compound; system; functional; remark; result
amorphous InGaZnO_x (In/Ga/Zn molar ratio 3/1/1); O atom (bonded to 4 In at 2.13 to 2.30 Å), defect-free, quenched sample 4; r2SCAN with semicore states; "such values missed their lab check; a learned potential made the glass"; ¹⁷O QCC (C_Q) 2.07 MHz
(2×1)-reconstructed Si(100) surface with each dimer atom capped by a single Br; etch step (*Si)2(*SiBr)SiBr + H2O(g) → (*Si)2SiBr(OH) + *SiHBr (H2O breaking the Si-Si dimer bond), 1.18 nm² cell; r2SCAN+rVV10; -; "out-of-plane dipole change per cell at the transition state (relative to the surface before reaction, positive outwards) 0.10 e Å; Hirshfeld (stockholder) charge of the reacting oxygen atom in the activated complex -0.18 e; Hirshfeld (stockholder) charge of the reacting hydrogen atom in the activated complex 0.03 e; dipole change Δμ per cell along the outward surface normal (adsorbed-product state minus starting surface) 0.12 e Å"
the gas-phase dissociative ionization e⁻ + LuMe3 → LuMe2⁺ + CH3 + 2 e⁻; -; PBE0-D3(BJ)//ωB97X-D3(BJ); not checked against measurements; 0 K thermochemical limit for the reaction 8.66 eV
gas-phase dissociation Me2SO2 → CH3SO2CH2 + H; parent molecule: dimethyl sulfone; CCSD(T)//ωB97X-D3(BJ); not checked against measurements; bond cleavage energy at 0 K 4.44 eV